{"formula": "hexagonal InScS2", "sg": "P63/mmc, #194", "xc": "HSE06", "calculated E_gap [eV]": 0.9}
{"formula": "monoclinic ScNi2O3", "sg": "P21/m, #11", "xc": "r2SCAN+U", "calculated E_gap [eV]": 1.4}